Computed values

Ag1 Ca1 La1 Mg1 in F-43m, No. 216 was studied in DFT-HSE06, where its frequency of the lowest Γ-point optical mode (negative values denote imaginary frequencies) equals 67.25 cm^-1.
Within PET-MAD-S 1.6 (machine-learned potential), Cd1 Cu4 Sc1 in F-43m, No. 216 (-1.2% isotropic strain within the (110) plane) is found to have a frequency of the lowest Γ-point optical mode (negative values denote imaginary frequencies) of 117.4 cm^-1.
Within DFT-r2SCAN, Mg1 Y2 Zn1 in P4/mmm, No. 123 is found to have a frequency of the lowest Γ-point optical mode (negative values denote imaginary frequencies) of 106.2 cm^-1, a basal-plane ρe-ph at 300 K of 84.80 μΩ-cm, a 300 K lattice-scattering resistivity along c of 56.54 μΩ-cm, an electron-phonon coupling strength λ of 0.495 and an electronic MFP λe (T = 300 K) of 2.558 nm.
Within PET-OMat-S (machine-learned potential), Cr2 Tl1 in I4/mmm, No. 139 is found to have a frequency of the lowest Γ-point optical mode (negative values denote imaginary frequencies) of 95.23 cm^-1.
Within DFT-PBEsol, Rh5 Ti1 in Cmmm, No. 65 (+1% [001] uniaxial strain) is found to have a frequency of the lowest Γ-point optical mode (negative values denote imaginary frequencies) of 138.4 cm^-1.
As6 Ge3 Hg1 Zn2 in C2, No. 5 was studied in SevenNet-0 (machine-learned potential), where its frequency of the lowest Γ-point optical mode (negative values denote imaginary frequencies) equals 42.00 cm^-1.
Within r2SCAN+D3(BJ), Al2 Cd1 S4 in R-3m, No. 166 (constrained to the MgAl₂S₄ lattice) is found to have a frequency of the lowest Γ-point optical mode (negative values denote imaginary frequencies) of 53.50 cm^-1.
Ca1 Ge1 Pt1 in Imm2, No. 44 (at 1.5 GPa) was studied in DFT-PBEsol, where its frequency of the lowest Γ-point optical mode (negative values denote imaginary frequencies) equals 79.15 cm^-1.
Cd1 Mg1 S2 in P4/mmm, No. 123 was studied in PET-OMAD-S (machine-learned potential), where its frequency of the lowest Γ-point optical mode (negative values denote imaginary frequencies) equals 76.36 cm^-1.
α-TiPt (-1% isotropic strain within the (001) plane) was studied in DFT-HSE06, where its frequency of the lowest Γ-point optical mode (negative values denote imaginary frequencies) equals 76.11 cm^-1.
Au2 Cu1 P1 S4 in I-4, No. 82 was studied in DFT-PBEsol, where its frequency of the lowest Γ-point optical mode (negative values denote imaginary frequencies) equals -27.64 cm^-1.
Within DFT-PBEsol, As1 Ge1 Mg1 P1 in R3m, No. 160 is found to have a frequency of the lowest Γ-point optical mode (negative values denote imaginary frequencies) of 66.87 cm^-1.
Within DFT-PBEsol, In2NAs in R3m is found to have a frequency of the lowest Γ-point optical mode (negative values denote imaginary frequencies) of 50.94 cm^-1.
Within rVV10, Cu2SnCl6 in R3 (+1.5% biaxial strain in the (0001) plane) is found to have a frequency of the lowest Γ-point optical mode (negative values denote imaginary frequencies) of 62.13 cm^-1.
Si1 Ta1 in Pnma, No. 62 was studied in DFT-PBEsol, where its frequency of the lowest Γ-point optical mode (negative values denote imaginary frequencies) equals 99.59 cm^-1.
Within DFT-r2SCAN, Co1 Ge2 in Fm-3m, No. 225 (constrained to the CoSi₂ lattice) is found to have a frequency of the lowest Γ-point optical mode (negative values denote imaginary frequencies) of 254.4 cm^-1.